DFT results

underdense amorphous InGaZnO4 of density 4.75 g/cm³, O atom (bonded to 2 In and 1 Ga; 2.96 Å from the defect) at an O vacancy (charge 0; the missing O was bonded to 1 In, 1 Ga and 1 Zn; nearest metals In at 1.7 Å, Ga at 1.7 Å, Zn at 2.4 Å, Ga at 3.0 Å and Zn at 3.7 Å)
functional: r²SCAN
remark: not checked against measurements; a learned potential made the glass; with the core hole its sign may differ
initial-state O 1s binding-energy shift (relative to its element's mean in the defect-free film): 0.04 eV
initial-state O 1s binding-energy shift (relative to the same atom without the defect): -0.05 eV